Computed values

* Sn₂Ti₈Sb (C2/m, #12): DFT-r2SCAN smallest titanium–titanium separation d_min 2.74 angstrom, shortest Ti–Sb bond length 2.79 angstrom, shortest Ti–Sn bond length 2.86 angstrom
* Pt₃La₂Si (Pmm2, #25): DFT-r2SCAN shortest Pt–Si bond length 2.37 angstrom, smallest platinum–platinum separation d_min 2.70 angstrom, shortest La–Pt bond length 3.08 angstrom
* Ga₂Ti₇ (P3̄m1, #164): DFT-r2SCAN shortest Ti–Ga bond length 2.62 angstrom, smallest titanium–titanium separation d_min 2.64 angstrom
* InTlCs₂Br₆ (Fm3̄m, #225): r2SCAN+rVV10 shortest In–Br bond length 2.67 angstrom, shortest Tl–Br bond length 3.08 angstrom, shortest Cs–Br bond length 4.07 angstrom
* Cd₃Gd (P6₃/mmc, #194): DFT-r2SCAN smallest cadmium–cadmium separation d_min 3.08 angstrom, shortest Gd–Cd bond length 3.18 angstrom
* V₂CrO₇ (Pa3̄, #205): r2SCAN+U shortest V–O bond length 1.68 angstrom, shortest Cr–O bond length 1.88 angstrom
* ThCeCs₂Se₄ (P2/m, #10): r2SCAN+rVV10 shortest Th–Se bond length 2.94 angstrom, shortest Ce–Se bond length 3.01 angstrom, shortest Cs–Se bond length 3.55 angstrom
* BaMnS3 (C2/c): DFT-r2SCAN shortest Mn–S bond length 2.34 angstrom, shortest Ba–S bond length 3.27 angstrom